First-principles data

crystal & space group & case & functional & remark & result \\
\hline
Mn3Fe5 intermetallic & Pmm2, no. 25 & - & MACE-MPA-0 (machine-learned potential) & - & arithmetic mean of the Voigt and Reuss shear moduli 90.91 GPa; Hill Young's modulus EH 239.3 GPa; Poisson's ratio (Voigt–Reuss–Hill average) 0.316; longitudinal wave speed cL in a polycrystal 6.201 km s⁻¹; transverse elastic wave velocity in the polycrystal 3.214 km s⁻¹; Debye temperature ΘD from the average sound velocity 489.6 K \\
M-GdNbO4 & - & O-site N (3-fold site), sublattice concentration 1/16 & DFT-r2SCAN & doubtful: the run may have ended in a false, metastable or unconverged electronic or spin state & M_tot per cell 29 Bohr magnetons \\
RuCoCu intermetallic & P-3m1, no. 164 & (10-10) surface plane, d_slab = 6.7 Å & DFT-HSE06 & doubtful: the run may have ended in a false, metastable or unconverged electronic or spin state & net magnetic moment μ 0.93 Bohr magnetons per atom \\
cadmium tin zinc oxide (CdSnZnO3) & P21/m, no. 11 & neutral Zn-on-Cd antisite defect, 24-atom supercell & mBEEF & - & calculated maximum gap around the Fermi energy 0.873 eV; calculated gap between the highest occupied and lowest unoccupied levels 0.873 eV \\
V4CrIr5 intermetallic & P4/mmm, no. 123 & - & DFT-r2SCAN & - & formation energy from the elements -0.45 eV atom⁻¹ \\
Cd2Zn3Te5 & R3m & neutral Cd-on-Te antisite (site 3 of 5), 40-atom cell, from the pure elements & OFR2 & doubtful: it includes the strain energy of another functional's geometry & formation energy E_f 2.99 eV \\
Y3PdNiCuAl3 & P3 & neutral Ni interstitial, 27-atom cell, from the pure elements & PET-OMat-S (machine-learned potential) & - & formation energy E_f 0.84 eV \\
palladium sulfide (Pd3S) & Cmcm, no. 63 & - & WC & - & density of states within about 0.4 eV of the Fermi energy 0.557 states/eV per atom \\
Sc3Ru2In3 & P31m & neutral Ru-on-Sc antisite, 24-atom cell & r2SCAN+D3(BJ)+SOC & - & density of states within about 0.4 eV of the Fermi energy 0.690 states/eV per atom \\
TaW4Ir5 intermetallic & P4/mmm, no. 123 & (110) surface plane, d_slab = 3.9 Å & DFT-r2SCAN & - & density of states within about 0.2 eV of the Fermi energy 0.871 states/eV per atom \\
lithium gold nitride (Li7AuN2) & Cmmm, no. 65 & N-site C, sublattice concentration 1/12 & DFT-PBEsol & - & substitution energy 3.95 eV \\
Pb7S5Se2 & R-3m, no. 166 & neutral Pb monovacancy (site 3 of 4), relative to the pure elements, supercell of 42 atoms & DFT-r2SCAN & - & formation energy E_f 2.45 eV \\
Mg4La5Al intermetallic & P4/mmm, no. 123 & (110) surface plane, d_slab = 8.2 Å & BEEF-vdW & - & density of states within about 0.2 eV of the Fermi energy 1.066 states/eV per atom \\
V11Fe intermetallic & Immm, no. 71 & (001) surface plane, d_slab = 12.4 Å & DFT-HSE06 & doubtful: it includes the strain energy of another functional's geometry & specific surface energy 2.81 J m⁻² \\
YPt6B2 & P-31m & Ga substituting for B, 1 in 6 & DFT-r2SCAN & - & substitution energy 1.49 eV \\
Ca3Mg4La intermetallic & P4/mmm, no. 123 & (110) surface plane, d_slab = 11.1 Å & DFT-PBEsol & - & WF 3.14 eV \\
Li2HfTeO6 & R3, no. 146 & O-site P (4-fold site), sublattice concentration 1/24 & DFT-HSE06 & - & a-axis lattice constant 5.223 Å; unit-cell parameter c 13.93 Å; average distance from the dopant site to its 4 nearest neighbors 2.475 Å; lattice volume change on a per-atom basis 3.807 % \\
Mn2NiAl3 & P4/mmm & - & SevenNet-0 (machine-learned potential) & - & arithmetic mean of the Voigt and Reuss shear moduli 49.69 GPa; Hill Young's modulus EH 133.6 GPa; single-crystal elastic constant C11 218.8 GPa; single-crystal elastic constant C12 99.89 GPa; single-crystal elastic constant C13 132.6 GPa; single-crystal elastic constant C33 144.8 GPa \\
lanthanum iridium antimonide (La5Ir2Sb) & Fmmm, no. 69 & neutral Sb monovacancy, 32-atom supercell & HISS & - & density of states within about 0.4 eV of the Fermi energy 0.713 states/eV per atom \\
Ti3In intermetallic & Pm-3n, no. 223 & - & MS-PBEl & - & density of states within about 0.4 eV of the Fermi energy 1.358 states/eV per atom \\
Ta5NbIn2 intermetallic & I4/mmm, no. 139 & - & HISS & - & density of states within about 0.4 eV of the Fermi energy 0.410 states/eV per atom; energy of mixing ΔE_mix (reference states: Ta3In and Nb3In, both in space group P4/mmm) -2.353 meV per atom \\
tantalum titanium carbide (Ta5Ti3C8) & R3m, no. 160 & - & DFT-HSE06 & - & density of states within about 0.4 eV of the Fermi energy 0.234 states/eV per atom \\
NbPtAg4 & P2/m & - & LDA (VWN) & - & density of states within about 0.4 eV of the Fermi energy 0.668 states/eV per atom \\
Ga4NP2As & Pm, no. 6 & N-site C, sublattice concentration 1/4 & DFT-r2SCAN & - & calculated gap between the highest occupied and lowest unoccupied levels 0.000 eV \\
Mn2Co3CuNi2 intermetallic & Fmmm, no. 69 & - & DFT-PBEsol & - & atomic volume 10.6 Å³ per atom \\
scandium hafnium zirconium nitride (ScHfZr2N) & P2/m, no. 10 & Sc-site W, sublattice concentration 1/6 & r2SCAN+SOC & - & density of states within about 0.4 eV of the Fermi energy 0.769 states/eV per atom \\
hafnium zirconium bismuth arsenide (Hf3ZrBi2As2) & P3m1, no. 156 & (11-20) surface plane, d_slab = 7.8 Å & PET-OMat-S (machine-learned potential) & - & specific surface energy 1.16 J m⁻² \\
magnesium bismuth oxide (MgBiO3) & R3, no. 146 & Bi-site Pb (site 1 of 2), Pb doping level: 25% & DFT-r2SCAN & - & a-axis lattice constant 5.517 Å; unit-cell parameter c 14.28 Å; average distance from the dopant site to its 6 nearest neighbors 2.215 Å; lattice volume change on a per-atom basis -0.480 % \\
Mo2IrCo & P4/mmm & (110) surface, 5.7 Å film & DFT-PBEsol & - & specific surface energy 3.37 J m⁻² \\
Ti2TaRu3 & Cmmm & (010) surface, 6.5 Å film & DFT-PBEsol & - & density of states within about 0.2 eV of the Fermi energy 0.819 states/eV per atom \\
Mg3Ir2PtIn3 & P-62m & (10-10) surface, 6.6 Å film & vdW-DF-C09 & - & WF 4.05 eV \\
Mg2Sc3Pd4 intermetallic & P-3m1, no. 164 & (0001) surface plane, d_slab = 8.7 Å & DFT-HSE06 & doubtful: it includes the strain energy of another functional's geometry & specific surface energy 0.97 J m⁻² \\